Computed values

According to HSE, NiAuAgSn₂ (#156) has an E_f of 0.0 eV per atom.
According to HSE, HfTiNb₂Si₄ (#47) has a N(E) within ~0.2 eV of E_F of 0.360 states/eV per atom.
According to vdW-DF-cx, Cu₉Zn₂ (#12) (remark: doubtful: it includes the strain energy of another functional's geometry) has an E_f of -0.1 eV per atom.
According to GGA-PBEsol, Rb₂Ag₂HfSe₄ (#21) has a volume per atom of 29 A^3/atom.
According to r²SCAN, Bi₃Sb₂S₂ (#12) has a volume per atom of 31 A^3/atom.
According to GGA-PBEsol, InLaGe₂O₇ (#12) has a median energy of optical transitions of 8.955 eV.
At the PET-OMat-S (machine-learned potential) level, Cs3FeO4 (I4/mmm) shows a volume per atom of 24 A^3/atom.
At the GGA-PBEsol level, γ-molybdenum monocarbide (#187) (biaxial ε_∥ = -0.75%, (0001) plane) shows a N(E) within ~0.2 eV of E_F of 0.209 states/eV per atom, a mean Fermi speed of 5.708 10⁵ m/s, an energy difference ΔE with respect to the unstrained lattice of 2.935 meV per atom and an average in-plane stress (σ_xx + σ_yy)/2 (tensile > 0) of -6.316 GPa.